Computed values

## cubic Rb2S
vdW-DF2 results
heat of formation: -1.21 eV atom⁻¹
experiment: formation enthalpy = -361 kJ/mol, or -1.25 eV/atom (298 K)